Q: What does G0W0@ωB97X-D3(BJ)//ωB97X-D3(BJ) give for gaseous RhI(CO)3 (name: tricarbonyliodorhodium) (remark: not checked against measurements)?
A: The vertical ionization energy from occupied level 1 (counted from the HOMO, degenerate levels as one) is 8.8 eV, the vertical ionization energy from occupied level 2 (counted from the HOMO, degenerate levels as one) is 8.9 eV, the vertical ionization energy from occupied level 3 (counted from the HOMO, degenerate levels as one) is 9.1 eV, the vertical ionization energy from occupied level 4 (counted from the HOMO, degenerate levels as one) is 10.3 eV, the vertical ionization energy from occupied level 5 (counted from the HOMO, degenerate levels as one) is 10.4 eV and the vertical ionization energy from occupied level 6 (counted from the HOMO, degenerate levels as one) is 10.5 eV.

Q: What does G0W0@ωB97X-D3(BJ)//ωB97X-D3(BJ) give for gaseous Ga(OAc) (name: (acetato)gallium)?
A: The vertical ionization energy from occupied level 1 (counted from the HOMO, degenerate levels as one) is 9.2 eV.

Task: estimate the G0W0@ωB97X-D3(BJ)//ωB97X-D3(BJ) result for gaseous SeHF (name: fluorohydridoselenium).
Answer: vertical ionization energy from occupied level 1 (counted from the HOMO, degenerate levels as one) 9.9 eV, vertical ionization energy from occupied level 2 (counted from the HOMO, degenerate levels as one) 13.3 eV, vertical ionization energy from occupied level 3 (counted from the HOMO, degenerate levels as one) 15.7 eV, vertical ionization energy from occupied level 4 (counted from the HOMO, degenerate levels as one) 15.8 eV and vertical ionization energy from occupied level 5 (counted from the HOMO, degenerate levels as one) 16.7 eV

Q: What does G0W0@ωB97X-D3(BJ)//ωB97X-D3(BJ) give for gaseous CH2=CF (name: 1-fluorovinyl radical) (remark: not checked against measurements)?
A: The vertical ionization energy from occupied level 1 (counted from the HOMO, degenerate levels as one) is 10.7 eV, the vertical ionization energy from occupied level 2 (counted from the HOMO, degenerate levels as one) is 10.8 eV, the vertical ionization energy from occupied level 3 (counted from the HOMO, degenerate levels as one) is 10.9 eV, the vertical ionization energy from occupied level 4 (counted from the HOMO, degenerate levels as one) is 15.4 eV, the vertical ionization energy from occupied level 5 (counted from the HOMO, degenerate levels as one) is 16.8 eV and the vertical ionization energy from occupied level 6 (counted from the HOMO, degenerate levels as one) is 17.3 eV.

Task: estimate the G0W0@ωB97X-D3(BJ)//ωB97X-D3(BJ) result for gaseous NEt (name: ethylnitrene) (remark: not checked against measurements).
Answer: vertical ionization energy from occupied level 1 (counted from the HOMO, degenerate levels as one) 10.9 eV, vertical ionization energy from occupied level 2 (counted from the HOMO, degenerate levels as one) 12.1 eV, vertical ionization energy from occupied level 3 (counted from the HOMO, degenerate levels as one) 13.2 eV, vertical ionization energy from occupied level 4 (counted from the HOMO, degenerate levels as one) 13.5 eV, vertical ionization energy from occupied level 5 (counted from the HOMO, degenerate levels as one) 14.0 eV and vertical ionization energy from occupied level 6 (counted from the HOMO, degenerate levels as one) 14.5 eV

Task: estimate the G0W0@ωB97X-D3(BJ)//ωB97X-D3(BJ) result for gaseous AlEt3 (name: triethylaluminium).
Answer: vertical ionization energy from occupied level 1 (counted from the HOMO, degenerate levels as one) 9.4 eV

Q: What does G0W0@ωB97X-D3(BJ)//ωB97X-D3(BJ) give for gaseous SiF3(SH) (name: trifluoro(sulfanyl)silane)?
A: The vertical ionization energy from occupied level 1 (counted from the HOMO, degenerate levels as one) is 11.2 eV, the vertical ionization energy from occupied level 2 (counted from the HOMO, degenerate levels as one) is 13.3 eV, the vertical ionization energy from occupied level 3 (counted from the HOMO, degenerate levels as one) is 15.3 eV, the vertical ionization energy from occupied level 4 (counted from the HOMO, degenerate levels as one) is 15.9 eV, the vertical ionization energy from occupied level 5 (counted from the HOMO, degenerate levels as one) is 16.3 eV and the vertical ionization energy from occupied level 6 (counted from the HOMO, degenerate levels as one) is 16.5 eV.

Task: estimate the G0W0@ωB97X-D3(BJ)//ωB97X-D3(BJ) result for gaseous SeOF4 (name: tetrafluorooxoselenium).
Answer: vertical ionization energy from occupied level 1 (counted from the HOMO, degenerate levels as one) 13.5 eV, vertical ionization energy from occupied level 2 (counted from the HOMO, degenerate levels as one) 14.1 eV, vertical ionization energy from occupied level 3 (counted from the HOMO, degenerate levels as one) 15.9 eV, vertical ionization energy from occupied level 4 (counted from the HOMO, degenerate levels as one) 16.0 eV, vertical ionization energy from occupied level 5 (counted from the HOMO, degenerate levels as one) 16.5 eV and vertical ionization energy from occupied level 6 (counted from the HOMO, degenerate levels as one) 17.8 eV

Task: estimate the G0W0@ωB97X-D3(BJ)//ωB97X-D3(BJ) result for gaseous SiH2Me (name: dihydrido(methyl)silicon) (remark: not checked against measurements).
Answer: vertical ionization energy from occupied level 1 (counted from the HOMO, degenerate levels as one) 8.4 eV, vertical ionization energy from occupied level 2 (counted from the HOMO, degenerate levels as one) 12.0 eV, vertical ionization energy from occupied level 3 (counted from the HOMO, degenerate levels as one) 12.4 eV, vertical ionization energy from occupied level 4 (counted from the HOMO, degenerate levels as one) 14.7 eV, vertical ionization energy from occupied level 5 (counted from the HOMO, degenerate levels as one) 16.7 eV and vertical ionization energy from occupied level 6 (counted from the HOMO, degenerate levels as one) 17.4 eV

Task: estimate the G0W0@ωB97X-D3(BJ)//ωB97X-D3(BJ) result for gaseous GaH3(NMe3) (name: trihydrido(trimethylamine)gallium).
Answer: vertical ionization energy from occupied level 1 (counted from the HOMO, degenerate levels as one) 10.0 eV

Q: What does G0W0@ωB97X-D3(BJ)//ωB97X-D3(BJ) give for gaseous HfBr (name: hafnium monobromide) (remark: not checked against measurements)?
A: The vertical ionization energy from occupied level 1 (counted from the HOMO, degenerate levels as one) is 6.9 eV, the vertical ionization energy from occupied level 2 (counted from the HOMO, degenerate levels as one) is 7.0 eV, the vertical ionization energy from occupied level 3 (counted from the HOMO, degenerate levels as one) is 7.6 eV, the vertical ionization energy from occupied level 4 (counted from the HOMO, degenerate levels as one) is 11.1 eV, the vertical ionization energy from occupied level 5 (counted from the HOMO, degenerate levels as one) is 12.3 eV and the vertical ionization energy from occupied level 6 (counted from the HOMO, degenerate levels as one) is 23.6 eV.

Task: estimate the G0W0@ωB97X-D3(BJ)//ωB97X-D3(BJ) result for gaseous POBr2 (name: dibromooxophosphorus) (remark: not checked against measurements).
Answer: vertical ionization energy from occupied level 1 (counted from the HOMO, degenerate levels as one) 9.9 eV, vertical ionization energy from occupied level 2 (counted from the HOMO, degenerate levels as one) 11.2 eV, vertical ionization energy from occupied level 3 (counted from the HOMO, degenerate levels as one) 11.6 eV, vertical ionization energy from occupied level 4 (counted from the HOMO, degenerate levels as one) 11.7 eV, vertical ionization energy from occupied level 5 (counted from the HOMO, degenerate levels as one) 12.0 eV and vertical ionization energy from occupied level 6 (counted from the HOMO, degenerate levels as one) 12.0 eV

Q: What does G0W0@ωB97X-D3(BJ)//ωB97X-D3(BJ) give for gaseous P(NH2)(OtBu)2 (name: aminobis(tert-butoxy)phosphine)?
A: The vertical ionization energy from occupied level 1 (counted from the HOMO, degenerate levels as one) is 8.6 eV, the vertical ionization energy from occupied level 2 (counted from the HOMO, degenerate levels as one) is 9.9 eV, the vertical ionization energy from occupied level 3 (counted from the HOMO, degenerate levels as one) is 10.5 eV, the vertical ionization energy from occupied level 4 (counted from the HOMO, degenerate levels as one) is 10.7 eV, the vertical ionization energy from occupied level 5 (counted from the HOMO, degenerate levels as one) is 11.2 eV and the vertical ionization energy from occupied level 6 (counted from the HOMO, degenerate levels as one) is 12.0 eV.

Task: estimate the G0W0@ωB97X-D3(BJ)//ωB97X-D3(BJ) result for gaseous TiCpMe3 (name: (cyclopentadienyl)trimethyltitanium) (remark: not checked against measurements).
Answer: vertical ionization energy from occupied level 1 (counted from the HOMO, degenerate levels as one) 9.2 eV, vertical ionization energy from occupied level 2 (counted from the HOMO, degenerate levels as one) 9.3 eV, vertical ionization energy from occupied level 3 (counted from the HOMO, degenerate levels as one) 9.5 eV, vertical ionization energy from occupied level 4 (counted from the HOMO, degenerate levels as one) 13.1 eV, vertical ionization energy from occupied level 5 (counted from the HOMO, degenerate levels as one) 13.3 eV and vertical ionization energy from occupied level 6 (counted from the HOMO, degenerate levels as one) 13.5 eV

Q: What does G0W0@ωB97X-D3(BJ)//ωB97X-D3(BJ) give for gaseous AlMe(SiMe3) (name: methyl(trimethylsilyl)aluminium) (remark: not checked against measurements)?
A: The vertical ionization energy from occupied level 1 (counted from the HOMO, degenerate levels as one) is 6.8 eV, the vertical ionization energy from occupied level 2 (counted from the HOMO, degenerate levels as one) is 8.7 eV, the vertical ionization energy from occupied level 3 (counted from the HOMO, degenerate levels as one) is 9.2 eV, the vertical ionization energy from occupied level 4 (counted from the HOMO, degenerate levels as one) is 10.8 eV, the vertical ionization energy from occupied level 5 (counted from the HOMO, degenerate levels as one) is 11.8 eV and the vertical ionization energy from occupied level 6 (counted from the HOMO, degenerate levels as one) is 12.4 eV.

Q: What does G0W0@ωB97X-D3(BJ)//ωB97X-D3(BJ) give for gaseous SiCl(NMe2) (name: chloro(dimethylamido)silicon)?
A: The vertical ionization energy from occupied level 1 (counted from the HOMO, degenerate levels as one) is 9.3 eV, the vertical ionization energy from occupied level 2 (counted from the HOMO, degenerate levels as one) is 9.7 eV, the vertical ionization energy from occupied level 3 (counted from the HOMO, degenerate levels as one) is 11.7 eV, the vertical ionization energy from occupied level 4 (counted from the HOMO, degenerate levels as one) is 12.0 eV, the vertical ionization energy from occupied level 5 (counted from the HOMO, degenerate levels as one) is 13.0 eV and the vertical ionization energy from occupied level 6 (counted from the HOMO, degenerate levels as one) is 13.8 eV.